DFT results

| Crystal | Symmetry | Case | Theory | Remark | Result |
|---|---|---|---|---|---|
| C | Fd-3m | uniaxial strain ⊥ (110), zero transverse strain | DFT-r2SCAN | - | true tensile stress (at 18% tensile strain) 113.4 GPa |
| InAl7N8 | Cm | As_Al, ordered compound, not a random alloy, Wyckoff site 2a, 4 × N at d_avg = 1.91 Å | DFT-HSE06 | - | distance from the As atom to its nearest neighbour, N (charge +2) 1.81 Å; displacement of the As atom from the lattice site (charge +2) 0.00 Å; distance from the As atom to its nearest neighbour, N (charge 0) 1.92 Å; displacement of the As atom from the lattice site (charge 0) 0.10 Å; distance from the As atom to its nearest neighbour, N (charge -1) 1.97 Å; displacement of the As atom from the lattice site (charge -1) 0.41 Å |
| gas-phase ligand exchange Al(CH3)2Cl + Al(CH3)2Cl → Al(CH3)Cl2 + Al(CH3)3 | - | - | ωB97X-D3(BJ) | - | Al-Cl distance (new bond in the first product) 2.09 Å; Al-Cl Mayer bond order (new bond in the first product) 1.21; Hirshfeld charge on the Al in the first product 0.56 e; Al-C distance (new bond in the second product) 1.96 Å; Al-C Mayer bond order (new bond in the second product) 1.05; Hirshfeld charge on the Al in the second product 0.59 e |
| cyclo[C(CH2CH)CH(O)CHCHCHCH]_ads → cyclo[C(CHCH)CH(O)CHCHCHCH]_ads + H_ads at the ruthenium (10-11) surface | - | - | harmonic transition-state theory on r2SCAN+rVV10//rev-vdW-DF2 | the same calculation in rev-vdW-DF2 missed its lab check on barriers | log10 of the forward rate constant in s⁻¹ (200 °C) 10.8; log10 of the forward rate constant in s⁻¹ (300 °C) 11.2; log10 of the forward rate constant in s⁻¹ (400 °C) 11.5; log10 of the backward rate constant in s⁻¹ (300 °C, per site at unit coverages) 3.8 |
| low-density a-InGaZnO4 (ρ = 5.24 g/cm³) | - | Zn atom (bonded to 3 O and 1 H; to 4 O without the defect; 1.80 Å from the defect) at interstitial H (charge -1; as H on metal; nearest metals Zn at 1.6 Å, Zn at 1.8 Å, Zn at 3.3 Å, Ga at 3.4 Å and Ga at 3.7 Å) | HSE06 on r2SCAN geometries | such values missed their lab check; a learned potential made the glass; usually not the lowest form at this charge | quadrupole coupling C_Q of ⁶⁷Zn -24.3 MHz |
| a-InGaO (In:Ga = 1:1) | - | O atom (of a hydroxyl; neighbours In at 2.11 Å (which has 5 O), In at 2.12 Å (6 O); H at 0.989 Å; 0.99 Å from the defect) at interstitial H (charge -1; as a hydroxyl; nearest metals Ga at 2.6 Å, In at 2.6 Å, In at 2.6 Å, In at 2.7 Å and In at 3.2 Å) | DFT-r2SCAN | such values missed their lab check; a learned potential made the glass; it may ionize in a larger cell; metals trap two of the electrons, and in HSE06 such forms are almost never as stable as charge +1; the sign means little, as η is near 1 | quadrupole coupling C_Q of ¹⁷O 4.22 MHz; field-gradient asymmetry η 0.99 |
| otherwise clean Ge(001)-(2×1) surface | - | reaction SiH2* → SiH* + H* (decomposition of an adsorbed fragment; the group's H moves to a surface Ge atom that is two bonds from its site) bridging the two atoms of one dimer (Ge and Ge), lateral cell area of 2.56 nm² | HSE06-D3(BJ)//r2SCAN+rVV10 | r2SCAN+rVV10 missed its lab check on barriers | activation barrier 1.48 eV; reverse barrier 1.17 eV |
| OH-terminated α-quartz SiO2(0001) with 9.7 OH nm⁻² as geminal silanols | - | Cl atom (bonded to Zr; one of 4 alike) of intact adsorbed ZrCl4, adsorbed at a surface density of 0.70 × 10¹⁴ per cm² | PBEsol ΔSCF on r2SCAN+rVV10 geometries | not checked against measurements | core-level Cl 2p3/2 binding-energy shift (relative to Cl bonded to Zr in gaseous ZrCl4) -1.82 eV |
| MgO | Fm-3m | decohesion between adjacent (211) planes, cleavage across an interplanar gap of 0.86 Å, exposing Mg and O atoms on each side | DFT-r2SCAN | on a k-mesh that may miss the band edges | calculated band gap (at a rigid opening of 1.05 Å) 2.30 eV; calculated band gap (at a rigid opening of 1.4 Å) 1.24 eV; calculated band gap (at a rigid opening of 1.9 Å) 0.20 eV; calculated band gap (at a rigid opening of 2.6 Å) 0.11 eV; calculated band gap (at a rigid opening of 3.6 Å) 0.22 eV |
| the gas-phase ligand exchange Ir(hfac)(CO)2 + AlH3 → IrH(CO)2 + AlH2(hfac) | - | hfac: hexafluoroacetylacetonate | ωB97M-V//ωB97X-D3(BJ) | not checked against measurements | transition-state enthalpy at 298 K (relative to the separated reactants, singlet path, step 1 of 2) -26.8 kJ/mol |
| CH3CHNCH3(ads) → CH3CNCH3(ads) + H(ads) on RhAl(110) with mixed Al/Rh termination | - | - | rev-vdW-DF2 | not checked against measurements | reaction energy (each species adsorbed separately) -0.47 eV |
| gas-phase reaction Si(CH3)3(NHSi(CH3)3) + SiH(OSiH3)3 → Si(CH3)3(Si(OSiH3)3) + Si(CH3)3(NH2) | - | second reactant: a molecular model of a hydride; surface modeled: silica | transition-state theory with Eckart tunneling on PBE0-D3(BJ)//ωB97X-D3(BJ) | not checked against measurements | log10 of the rate constant in cm³ molecule⁻¹ s⁻¹ (100 °C, high-pressure limit) -45.3; log10 of the rate constant in cm³ molecule⁻¹ s⁻¹ (200 °C, high-pressure limit) -39.2; log10 of the rate constant in cm³ molecule⁻¹ s⁻¹ (300 °C, high-pressure limit) -35.3; log10 of the rate constant in cm³ molecule⁻¹ s⁻¹ (400 °C, high-pressure limit) -32.5 |
| the gas-phase dissociation SnCl2(OH2) → SnCl2 + H2O | - | - | ωB97M-V//ωB97X-D3(BJ) | not checked against measurements | bond dissociation energy at 0 K 0.66 eV |
| P21/c monoclinic phase of Hf0.75Zr0.25O2 with Ga dopants at 6.25% of cation sites and charge-neutralizing O vacancies at 1.56% of sites | - | fully relaxed, single Hf23Zr7Ga2O63 SQS | DFT-HSE06 | not checked against measurements | mean optical permittivity 4.27 |
| the aqueous cleavage of the Si-N bond of Si(OH)3-NHBH2 (a cluster model of SiBN) by acid hydrolysis with H3O⁺ | - | 3 further explicit waters, etchant at 1 mol/L, associative path | ωB97M-V/C-PCM//B3LYP-D4 | this method missed its lab check; the change with temperature is unreliable; probably too high, as the hydronium must stay beside the bond; ωB97M-V's Si-N barriers are far below those from measured etch rates | log10 of the Eyring rate per bond in s⁻¹ (80 °C, 1 mol/L of etchant) -1.6; log10 of the Eyring rate per bond in s⁻¹ (160 °C, 1 mol/L of etchant) -0.5 |
| a-GaZnO (Ga:Zn = 1:2) | - | O atom (bonded to 1 Ga and 3 Zn; 2.86 Å from the defect) at an O vacancy (charge 0; the missing O was bonded to 1 Ga and 2 Zn; nearest metals Ga at 1.5 Å, Zn at 1.6 Å, Zn at 2.0 Å, Ga at 3.1 Å and Zn at 3.6 Å) | DFT-r2SCAN | such values missed their lab check; a learned potential made the glass | quadrupole coupling C_Q of ¹⁷O -2.21 MHz; field-gradient asymmetry η 0.57 |
| baddeleyite-type HfO2 | - | v_O, charge +2, on the O site with 3 Hf at 2.04 to 2.14 Å, atom: Hf with 6 O at 2.02 to 2.19 Å, 2.3 Å from the defect | PBEsol ΔSCF on r2SCAN geometries | such values missed their lab check, which had only other elements; the frozen core may make Hf's shifts 10 to 20% too large | core-level Hf 4f binding-energy shift (relative to the perfect crystal) 0.60 eV |
| GaAs | - | Mo_i, charge state q = 0 | PBEsol (partly with r2SCAN force constants) + T-matrix and Boltzmann transport | the same calculation in r2SCAN missed its lab check; from a small supercell, whose images affect the defect strongly; the force constants are rough | lattice thermal conductivity at 300 K (1e17 defects/cm³) 35.8 W/(m K); lattice thermal conductivity at 300 K (1e18 defects/cm³) 35.0 W/(m K); lattice thermal conductivity at 300 K (1e19 defects/cm³) 30.2 W/(m K); lattice thermal conductivity at 300 K (1e20 defects/cm³) 18.1 W/(m K); lattice thermal conductivity at 300 K (1e21 defects/cm³) 7.71 W/(m K) |
| a-GaZnO (Ga:Zn = 2:1) | - | Ga atom (with a share of the trapped electrons; neighbours O at 1.89, 1.95, 2.00 and 2.02 Å; nearest metal Ga at 2.57 Å; 1.74 Å from the defect) at an O vacancy (charge 0; the missing O was bonded to 3 Ga; nearest metals Ga at 1.6 Å, Ga at 1.7 Å, Ga at 2.4 Å, Ga at 2.8 Å and Zn at 3.1 Å) | r2SCAN ΔSCF | not checked against measurements; a learned potential made the glass; includes a lasting rearrangement of the glass | core-level Ga 2p binding-energy shift (relative to its element's mean in the defect-free film) -1.16 eV |
| gaseous RhCl(NH2) | - | name: amidochlororhodium | CCSD(T)//ωB97X-D3(BJ) | not checked against measurements; a ground state's spin is unsure | adiabatic ionization energy 8.71 eV; adiabatic electron affinity 2.43 eV |
| the gas-phase dissociative electron attachment e⁻ + Ni(EtCp)H → Ni(EtCp) + H⁻ | - | - | B2GP-PLYP-D3(BJ)//ωB97X-D3(BJ) | not checked against measurements | thermochemical threshold energy at 0 K 1.74 eV |
| the gas-phase dissociative ionization e⁻ + Hf(NMe2)(OMe) → Hf(OMe)⁺ + NMe2 + 2 e⁻ | - | - | ωB97M-V//ωB97X-D3(BJ) | not checked against measurements | thermochemical threshold energy at 0 K 9.92 eV |
| single gas-phase pair of neutral I and Ba atoms | - | lowest electronic state found, unrestricted calculation | scalar-relativistic r2SCAN | - | expectation value of S² (1.4 Å apart) 3.76; expectation value of S² (1.5 Å apart) 3.76; expectation value of S² (1.6 Å apart) 3.76; expectation value of S² (1.8 Å apart) 0.75; expectation value of S² (2 Å apart) 0.75; expectation value of S² (2.2 Å apart) 0.75 |
| vacant Si site on the Si-terminated (10-11) facet of TaSi2 in the C40 structure | - | surface atoms displaced to the lowest-energy structure found in the as-cut cell | DFT-r2SCAN | not checked against measurements; its lowest form is 2 × Si vacancy plus Si adatom; a lower path may exist | Vineyard attempt frequency (along [010]) 71 THz; magnitude of the saddle's imaginary frequency (along [010]) 4.8 THz |